Task: estimate the HSE06-D3(BJ)//r2SCAN+rVV10 result for the etch step (*Ge)2SiF2 + HF(g) → (*Ge)SiF3 + *GeH (HF breaking the Si-Ge back bond; once the site has reacted with 1 F2) on Si0.5Ge0.5(100)-(2×1) with one F per dimer atom (at a site where one Si atom starts bonded to F at 1.58, F at 1.59, Ge at 2.37, Ge at 2.37 Å, 1.22 nm² cell) (remark: r2SCAN+rVV10 missed its lab check on barriers; one random arrangement of the alloy).
Answer: reaction barrier with respect to the adsorbed reactant 1.53 eV, ΔE_TS (relative to the separated reactants) 1.11 eV and reverse activation energy 1.97 eV

Q: What does HSE06-D3(BJ)//r2SCAN+rVV10 give for the reaction O-[C3H9Si]* + Ru(acac)3 → O-Ru(acac)2* + [C3H9Si]acac (Ru(acac)3 = tris(acetylacetonato)ruthenium) at a full inhibitor layer of (dimethylamino)trimethylsilane (bound by SiMe3(NMe2) + H* → SiC3H9* + C2H7N; 0.7 per nm²) on methylated amorphous SiO2 (a model of SiOCH), with 2.8 Si-CH3 and 1.4 OH per nm² (1.45 nm² cell) (remark: not checked against measurements; a higher saddle may lie on the way; crowded by its periodic images; from a constrained structure, not a true saddle; one patch of a glass that a learned potential made; the slab may have a lower form)?
A: The energy barrier with respect to the adsorbed state is 3.10 eV.

Task: estimate the r2SCAN+rVV10 result for the reaction Mo(C6H6)2 → Mo(C6H6)* + C6H6 at a full inhibitor layer of (dimethylamino)trimethylsilane (bound by SiMe3(NMe2) + H* → SiC3H9* + C2H7N; 2.7 per nm²), less one molecule per cell, on amorphous Al2O3 film surface with an areal OH density of 7.2/nm² (1.11 nm² cell) (remark: not checked against measurements; from a constrained structure, not a true saddle; one patch of a glass that a learned potential made; the slab has a lower form; the true top may be higher).
Answer: energy barrier with respect to the adsorbed state 1.44 eV

Q: What does r2SCAN+rVV10 give for the reaction H2O(g) → OH* + H* (dissociative adsorption) at two top atoms that surface each other across a trough (bare Si and bare Si) on otherwise H-covered Si(110) (1.25 nm² cell) (remark: this method missed its lab check on barriers; no saddle was found)?
A: The activation barrier from the start of the path is 0.00 eV.

Task: estimate the HSE06-D3(BJ)//r2SCAN+rVV10 result for the reaction PH2(tBu) → C4H10P* + H* (by P-H scission, with the H going to the surface's N, opening one of the surface's Si-N bonds; PH2(tBu) = (tert-butyl)phosphine) on amorphous Si3N4 film surface with NH2 and NH site densities of 4.3 and 4.3 nm⁻², respectively (1.16 nm² cell) (remark: r2SCAN+rVV10 missed its lab check on barriers; its edge-sharing tetrahedra may be unusually reactive; one patch of a glass that a learned potential made; the slab has a lower form).
Answer: energy barrier with respect to the adsorbed state 1.70 eV and saddle-point energy relative to the isolated reactants 1.05 eV

Task: estimate the rev-vdW-DF2//r2SCAN+rVV10 result for the reaction SiH4(g) + H* → SiH3* + H2(g) (exchange with a surface group; the molecule's H atom bonds to the surface group's H atom, and the rest of the molecule stays on the surface) at a surface P atom on H-covered GaP(001), 2×2 reconstructed (one H on each dimer, 1.18 nm² cell) (remark: not checked against measurements).
Answer: activation energy with respect to the adsorbed reactant 1.36 eV, energy of the transition state above the separated reactants 1.12 eV, activation energy of the reverse reaction starting from the adsorbed products 0.87 eV and E_a,overall incl. desorption (largest energy increase from any state to a later one) 1.36 eV

Q: What does HSE06-D3(BJ)//r2SCAN+rVV10 give for the reaction SiHCl(g) + H* → SiH2Cl* (insertion in a surface bond) at a surface C atom on H-covered (000-1) face of 4H-SiC (0.98 nm² cell) (remark: not checked against measurements)?
A: The activation energy with respect to the adsorbed reactant is 1.01 eV, the energy of the transition state above the separated reactants is 0.47 eV, the reverse activation energy is 3.23 eV and the overall activation energy, largest rise from any state to a later one is 1.01 eV.

Task: estimate the rev-vdW-DF2//r2SCAN+rVV10 result for the reaction C5H7O2* + H* → Hacac at a full inhibitor layer of acetylacetone (enol) (bound by Hacac + OH* → C5H7O2* + H2O; 3.3 per nm²) on amorphous HfO2 film surface with an areal OH density of 6.7/nm² (1.19 nm² cell) (remark: r2SCAN+rVV10 missed its lab check on layers' densities and losses; one patch of a glass that a learned potential made).
Answer: energy barrier 1.36 eV, ΔE_rxn (adsorbed products) 0.89 eV, reaction energy to the separated products 2.26 eV and product desorption energy 1.37 eV

Task: estimate the r2SCAN on r2SCAN+rVV10 geometries result for the reaction Si-C + HF → Si-F + H-C of one molecule with one Si-C bond in organosilicate glass (SiCOH) with 25% of the bridging O atoms replaced by CH2 (Si32C16O48H32 supercell) (at the bond with the lowest transition state found) (remark: barely checked against measurements; the glass is a bond-switching model; probably about 0.2 eV too low, to judge by coupled cluster on molecules).
Answer: reaction barrier measured from the molecule's most stable state beside the bond 1.60 eV

Q: What does RPBE//r2SCAN+rVV10 give for the reaction SiH4(g) → SiH3* + H* (dissociative adsorption) at the two atoms of one dimer (bare Si and bare Si) on clean Si(001)-(2×1) with a single substitutional P in the top layer, at the nearest equivalent site not directly bonded to the reaction site (2.36 nm² cell) (remark: r2SCAN+rVV10 missed its lab check on barriers)?
A: The activation energy with respect to the adsorbed reactant is 0.28 eV, the energy of the transition state above the separated reactants is 0.32 eV, the reverse activation energy is 2.07 eV and the overall activation energy, largest rise from any state to a later one is 0.32 eV.

Q: What does r2SCAN+rVV10 give for the reaction O-H* + ZrCp(NMe2)3 → O-Zr(C5H5)(NMe2)2* + HNMe2 (first ligand exchange) on hexagonal wurtzite ZnO(0001) surface hydroxylated with 5.6 bridge-bonded OH per nm² (1.08 nm² cell) (remark: this method missed its lab check on barriers; other bonds change too; the polar slab has an unscreened field)?
A: The activation energy with respect to the adsorbed reactant is 0.32 eV, the energy of the transition state above the separated reactants is -2.05 eV, the activation energy of the reverse reaction starting from the adsorbed products is 0.65 eV and the E_a,overall incl. desorption (largest energy increase from any state to a later one) is 0.45 eV.

Q: What does ωB97M-V//r2SCAN+rVV10 give for the etch step *SnF + *O + HF(g) + H2O(g) → *SnF-F + *O-H + H2O(g) (HF splitting its H-F bond over SnF and O, with H2O as the proton's relay) on surface-fluorinated rutile SnO2(110) with F coverages of 4.7 nm⁻² (terminal) and 4.7 nm⁻² (bridging) (1.29 nm² cell) (remark: not checked against measurements; a barrierless path may exist; a higher saddle may lie on the way; sensitive to the slab's thickness; the products lie above the transition state; the saddle covers only a later part of the step)?
A: The activation barrier relative to the initial state is 0.15 eV and the ΔE_TS (relative to the separated reactants) is -0.96 eV.

Q: What does rev-vdW-DF2//r2SCAN+rVV10 give for the ligand transfer O* + TiF4 → O-TiF3* + F*, which hands F to a top In atom (originally bonded to 5 O) on clean In2O3(111) surface of the bixbyite phase (1.78 nm² cell) (remark: not checked against measurements; a higher saddle may lie on the way; the ligand ends on another atom)?
A: The reaction barrier with respect to the adsorbed reactant is 0.35 eV, the ΔE_TS (relative to the separated reactants) is -1.05 eV and the reverse activation energy is 0.15 eV.

Q: What does rev-vdW-DF2//r2SCAN+rVV10 give for the reaction Hf(MeCp)2Me(OMe) → Hf(MeCp)2(OMe)* + Me* (Hf(MeCp)2Me(OMe) = methoxo(methyl)bis(methylcyclopentadienyl)hafnium) on clean W(110) surface (1.13 nm² cell) (remark: r2SCAN+rVV10 missed its lab check on barriers; a lower path may exist; crowded by its periodic images; the adsorbed molecule has a nearly broken bond; the saddle may be that of another motion)?
A: The energy barrier with respect to the adsorbed state is 0.02 eV.

Q: What does ωB97M-V//r2SCAN+rVV10 with a CCSD(T) cluster correction give for the reaction Cl* + H* → HCl(g) (recombinative desorption) at the two atoms of one dimer (Si-Cl and Si-H) on H-terminated Si0.75Ge0.25(001)-(2×1) apart from the reaction site, pseudomorphically strained to Si (−1.0%) (2.36 nm² cell) (remark: r2SCAN+rVV10 missed its lab check on barriers; one random arrangement of the alloy; the saddle may be that of another motion)?
A: The energy barrier is 2.81 eV, the activation energy of the reverse reaction starting from the adsorbed products is 0.01 eV and the E_a,overall incl. desorption (largest energy increase from any state to a later one) is 3.02 eV.

Q: What does r2SCAN+rVV10 give for the reaction Si-O + HF → Si-F + H-O of one molecule with one Si-O bond in amorphous Al2SiO5 (at one 1.7 Å bond picked as typical, with the attacked Si bonded to 4 O, and the leaving O to 2 Si and 1 Al at angles of 92° and 139° to the bond) (remark: barely checked against measurements; a learned potential made the glass; other bonds change too; probably about 0.2 eV too low, to judge by coupled cluster on molecules; the search is unsure in glasses with a metal; includes the molecule's move from another atom, where it may react more easily)?
A: The reaction barrier measured from the molecule's most stable state beside the bond is 1.39 eV.

Task: estimate the r2SCAN+rVV10 result for the reaction MoO2Cl2 → MoO2Cl2* (between the inhibitors) at a full inhibitor layer of ethanol (bound by EtOH → C2H5O* + ½ H2; 5.9 per nm²) on clean Mo(110) surface (1.54 nm² cell) (remark: not checked against measurements; the adsorbed precursor is ionized, so this holds only at about one per cell; the inhibitors move aside, over an unknown barrier; the top may be a constrained point on the way into the layer).
Answer: energy barrier with respect to the adsorbed state 0.30 eV

Q: What does rev-vdW-DF2//r2SCAN+rVV10 give for the reaction HfCp(NMe2)3 → C11H22HfN3* + H* (by C-H scission; HfCp(NMe2)3 = (cyclopentadienyl)tris(dimethylamido)hafnium) at a full inhibitor layer of CF3COOH (bound by CF3COOH → C2O2F3* + ½ H2; 6.1 per nm²) on bare Cu(111) (1.48 nm² cell) (remark: not checked against measurements; a higher saddle may lie on the way; a surface atom is drawn up, over an unknown barrier; an unconfirmed saddle; the adsorbed precursor is ionized, so this holds only at about one per cell; the inhibitors move aside, over an unknown barrier)?
A: The energy barrier with respect to the adsorbed state is 2.72 eV.

Task: estimate the HSE06-D3(BJ)//r2SCAN+rVV10 result for the reaction SiH2Cl2(g) → SiH2Cl* + Cl* (dissociative adsorption) at the two atoms of one dimer (bare Si and bare Si) on Si(001) 2×1 surface, H-terminated away from the reaction site, with one Sn atom immediately beneath the site (2.36 nm² cell) (remark: r2SCAN+rVV10 missed its lab check on barriers).
Answer: activation energy with respect to the adsorbed reactant 0.02 eV, energy of the transition state above the separated reactants -0.52 eV, reverse activation energy 2.00 eV and overall activation energy, largest rise from any state to a later one 0.02 eV

Task: estimate the r2SCAN+rVV10 result for the reaction Al(CH3)3(g) + NH2* → NH(Al(CH3)2)* + CH4(g) (exchange with a surface group; the two bonds swap partners) at a surface In atom on H-passivated InN(0001), except at the reaction site (H on three top atoms in four, a neighbouring In bears H, 1.30 nm² cell) (remark: not checked against measurements; other bonds change too; the surface rearranged as it relaxed).
Answer: activation barrier from the start of the path 1.73 eV, energy of the transition state above the separated reactants -0.25 eV and activation energy of the reverse reaction starting from the adsorbed products 1.17 eV

Task: estimate the rev-vdW-DF2//r2SCAN+rVV10 result for the reaction O-H* + Ru(tmm)(CO)3 → O-Ru(CO)3(tmm·H)* (Ru(tmm)(CO)3 = tricarbonyl(trimethylenemethane)ruthenium) on disordered RuO2 layer on Ru(0001), with 3.8 OH per nm² (a model of ruthenium's native oxide) (1.57 nm² cell) (remark: r2SCAN+rVV10 missed its lab check on barriers; a lower path may exist; includes a change of the surface's moments; its electronic state is in doubt; one patch of a glass that a learned potential made; the adsorbed molecule has a nearly broken bond).
Answer: energy barrier with respect to the adsorbed state 0.70 eV

Task: estimate the RPBE//r2SCAN+rVV10 result for the etch step *In + *OH + HBr(g) → *In-Br + H2O(g) (HBr turning OH into H2O, with its Br going to In; once the site has reacted with 1 HBr) on adsorbate-free amorphous InGaZnO4 (1.16 nm² cell) (remark: not checked against measurements; one patch of a glass that a learned potential made; the reference surface relaxed to a lower form).
Answer: reaction barrier with respect to the adsorbed reactant 0.32 eV and ΔE_TS (relative to the separated reactants) 0.16 eV

Q: What does RPBE//r2SCAN+rVV10 give for the reaction AsH3(g) + CH3* → AsH2* + CH4(g) (exchange with a surface group; the molecule's H atom bonds to the surface group's C atom, and the rest of the molecule stays on the surface) at a surface Ga atom on otherwise clean GaAs(111)A-2×2 (a neighbouring As bears H, 1.66 nm² cell) (remark: not checked against measurements)?
A: The activation energy with respect to the adsorbed reactant is 1.11 eV, the energy of the transition state above the separated reactants is 1.11 eV and the activation energy of the reverse reaction starting from the adsorbed products is 1.90 eV.

Task: estimate the r2SCAN on r2SCAN+rVV10 geometries result for the reaction Si-H + HF → Si-F + H2 of one molecule with one Si-H bond in hydrogenated amorphous Si network (H12Si108) in which 10% of the atoms are H (at one 1.49 Å bond picked for a low transition state, with the attacked Si bonded to H at 1.49, H at 1.49, Si at 2.30 and Si at 2.30 Å, and the leaving H to Si at 1.49 Å, the 1st of 2 such) (remark: barely checked against measurements; a learned potential made the glass; other bonds change too; probably about 0.2 eV too low, to judge by coupled cluster on molecules; the highest of 2 saddles).
Answer: reaction barrier measured from the molecule's most stable state beside the bond 1.32 eV